{"compound": "Ru-on-Ru(10-15) thermal ALD (Ru(EtCp)(dmpd) → O3)", "system": "doses: 10 Pa for 2 s then 100 Pa for 10 s, with 5 s purges, dmpd: 2,4-dimethylpentadienyl", "method": "a mean-field microkinetic model on RPBE//rev-vdW-DF2 (worse than guessing on published processes)", "remark": "this model missed its lab check; every site acts as a step edge in the model; the precursor already loosens a ligand as it lands; the model has no sink for the precursor's carbon, so any that stays limits growth; saturation is unsure, as dense layers rebuild the surface; etching; that may be false, as this functional puts deposition too far uphill; etching may be this functional's error", "net growth per cycle (GPC) of Ru at 300 °C [atoms/nm²]": -170}